DFT results

RPBE on rescaled r2SCAN geometries gives a freestanding 0.44-nm-diameter nanowire oriented along the [110] direction of rhodium silicide (RhSi) [P2_13, #198] (periodic Rh4Si4 cell of 8 atoms, current parallel to the wire, at 300 K) (remark: not checked against measurements; partly reconstructed from the ideal cut; run without spin, though it may be magnetic) a conductivity ratio σ/σ_bulk assuming equal, constant relaxation times of 10.1.